Simulation summary

| Formula | Symmetry | Functional | Remark | Result |
|---|---|---|---|---|
| In$_3$NiAl$_3$Ge$_2$ | P-62m | MACE-MPA-0 (machine-learned potential) | - | lowest optical phonon at the zone centre (negative if imaginary) 60.82 cm⁻¹ |
| MgLaAlO$_4$ | Aem2 | MACE-MPA-0 (machine-learned potential) | - | lowest optical phonon at the zone centre (negative if imaginary) -90.76 cm⁻¹ |
| Ca$_6$Y$_2$O | Fm-3m | PET-OMat-S (machine-learned potential) | - | lowest optical phonon at the zone centre (negative if imaginary) 70.11 cm⁻¹ |
| TaPt6Sn | P4/mmm | HSE | - | lowest optical phonon at the zone centre (negative if imaginary) 63.52 cm⁻¹ |
| Co5Ti6 | Immm | GGA-PBEsol | - | lowest optical phonon at the zone centre (negative if imaginary) 76.64 cm⁻¹ |
| Co$_4$Cu$_3$ | I4/mmm | MACE-MPA-0 (machine-learned potential) | - | lowest optical phonon at the zone centre (negative if imaginary) 81.36 cm⁻¹ |
| WMo$_2$VSe$_8$ | P3m1 | r2SCAN+D3(BJ) | - | lowest optical phonon at the zone centre (negative if imaginary) 16.18 cm⁻¹ |
| C$_{16}$H$_{22}$S$_8$ | P-1 | rVV10 | - | lowest optical phonon at the zone centre (negative if imaginary) 36.78 cm⁻¹ |
| chalcopyrite BeGeN$_2$ | - | MACE-MPA-0 (machine-learned potential) | - | lowest optical phonon at the zone centre (negative if imaginary) 255.6 cm⁻¹ |
| Be1 Hg1 Mg2 Te4 | P3m1, trigonal | SevenNet-0 (machine-learned potential) | - | lowest optical phonon at the zone centre (negative if imaginary) 22.16 cm⁻¹ |
| LiSr$_2$AgP$_2$ | P-6m2 | SOGGA11 | - | lowest optical phonon at the zone centre (negative if imaginary) -143.7 cm⁻¹ |
| CaPbTeO$_6$ | P312 | GGA-PBEsol | - | lowest optical phonon at the zone centre (negative if imaginary) 79.16 cm⁻¹; mean electronic relative permittivity 4.118; long-wavelength refractive index (mean over directions) 2.029 |
| FeRh$_2$Ga$_3$ | P4/mmm | r²SCAN | - | lowest optical phonon at the zone centre (negative if imaginary) 92.67 cm⁻¹ |
| BaSrYFeO$_6$ | F-43m | MACE-MPA-0 (machine-learned potential) | - | lowest optical phonon at the zone centre (negative if imaginary) -90.39 cm⁻¹ |
| TiAgGe$_2$ | P4/nmm | PET-MAD-S 1.6 (machine-learned potential) | - | lowest optical phonon at the zone centre (negative if imaginary) 19.37 cm⁻¹ |
| Pb$_2$GeCdTe$_4$ | Cmmm | PET-OMat-S (machine-learned potential) | - | lowest optical phonon at the zone centre (negative if imaginary) -63.72 cm⁻¹ |
| TaCo$_4$Au | F-43m | r²SCAN | doubtful | lowest optical phonon at the zone centre (negative if imaginary) -268.4 cm⁻¹ |
| NbNiSi | Imm2 | SevenNet-0 (machine-learned potential) | - | lowest optical phonon at the zone centre (negative if imaginary) 99.47 cm⁻¹ |
| Rb$_3$CsAg$_2$Bi$_2$ | Pm | PET-OMat-S (machine-learned potential) | - | lowest optical phonon at the zone centre (negative if imaginary) 28.59 cm⁻¹ |
| Hg1 P4 Sc4 Te1 | R3m, rhombohedral | MACE-MPA-0 (machine-learned potential) | - | lowest optical phonon at the zone centre (negative if imaginary) -76.08 cm⁻¹ |
| Fe3Ni5 | P4/mmm | PET-OMat-S (machine-learned potential) | - | lowest optical phonon at the zone centre (negative if imaginary) 84.80 cm⁻¹ |
| LiZrIrSn | F-43m | BLYP | - | lowest optical phonon at the zone centre (negative if imaginary) 137.0 cm⁻¹ |
| LaCaPO | R-3m | MACE-MPA-0 (machine-learned potential) | - | lowest optical phonon at the zone centre (negative if imaginary) 76.20 cm⁻¹ |
| Hf3TaBi2As2 | P3m1 | GGA-PBEsol | - | lowest optical phonon at the zone centre (negative if imaginary) 67.71 cm⁻¹ |